When Sc2PbS4 (space group Pnma, No. 62) is calculated with DFT-PBE, the maximum first-shell Sc–neighbour separation r_max is 2.667 Å.

When HgZnTe2 (space group R3m, No. 160) is calculated with DFT-PBEsol (remark: without LO-TO splitting), the highest-frequency Γ mode without LO–TO splitting is 173 cm-1.

When a nanosheet of TiVS4 (on the lattice of HfVS4) is calculated with DFT (LDA), the average DOS within approximately ±0.2 eV of the Fermi level is 0.599 states/eV per atom, the DOS spin polarization near EF is 86.75 % and the max. atomic spin moment ms is 0.944 μ_B.

We ran DFT-PBEsol on Cs2NaYCl6 (space group Fm-3m) and found that its orientationally averaged electronic relative permittivity εr,∞ is 2.850, its n∞ (orientational average) is 1.688 and its double refraction (ne − no) is 0.000.

When Fe5CoPtNi (space group P4/mmm, No. 123) is calculated with DFT-PBEsol, the a-axis lattice constant is 3.582 Å, the lattice parameter c is 7.233 Å, the crystallographic density Dx is 10.59 g cm⁻³ and the average nearest-neighbor distance is 2.478 Å.

We ran r2SCAN+D3(BJ) on LaAgO2 (space group R-3m, No. 166) (at 2.5 GPa) and found that its cell volume per atom is 19 Å^3/atom.

When wurtzite MgTe (-0.75% biaxial strain in the (0001) plane) is calculated with DFT-PBE, the theoretical electronic band gap is 2.4 eV. Experiment gives unstrained MgTe (β, wurtzite, P63mc) a band gap of 3.49 eV (direct).

When TiMo3CN3 (space group P3m1) (-1.5% biaxial strain in the (11-20) plane) is calculated with SevenNet-0 (machine-learned potential), the cell volume per atom is 10 Å^3/atom.

When CdZnS2 (space group P-4m2) (+2% uniaxial strain along [110]) is calculated with GLLB-SC, the theoretical smallest valence-to-conduction band gap at the same k-point is 2.863 eV.

When HfZrGe2O8 (space group P2, No. 3) (+1% biaxial strain in the (100) plane, other dimensions held) is calculated with WC, the theoretical electronic band gap is 3.4 eV.

We ran PET-OMAD-S (machine-learned potential) on Cd6SSe5 (space group Cm) and found that its cell volume per atom is 28 Å^3/atom.

When CdGeTi2O6 (space group R3, No. 146) is calculated with DFT-PBE, the cell volume per atom is 13 Å^3/atom.